Simulation summary

optB88-vdW//rev-vdW-DF2 run on reaction Sc(CH3NCH2)(N(CH3)2)2* → Sc(N(CH3)2)2* + CH3NCH2* on Al/Sc-terminated Al3Sc(111) (remark: this method puts whole depositions too far uphill) finished: surface reaction energy ΔE, each adsorbate in its own cell = -0.23 eV
r²SCAN+rVV10 run on TiO₂ (anatase, 8 f.u.) with Nd on 1 of the Ti sites and 1 H in interstitial positions, minimum-energy configuration among those examined, at zero applied stress (remark: this method missed its lab check; the rutile cell is partly reconstructed; these methods wrongly put other TiO2 phases below rutile) finished: total energy with respect to the rutile phase = -26.7 meV per formula unit